{"formula": "Ni(iPr-amd) adsorbed on Ni/Si-terminated NiSi(010) (axes b < a < c)", "case": "iPr-amd: N,N'-diisopropylacetamidinate", "xc": "rev-vdW-DF2", "longest C-N bond length in the adsorbate [Å]": 1.51}
{"formula": "Mo((CH3)3CN)2(N(CH3)2)2 adsorbed on Mo(321) precovered with 5.4 Si per nm²", "case": "A = 1.67 nm²", "xc": "rev-vdW-DF2", "longest C-N bond length in the adsorbate [Å]": 1.51}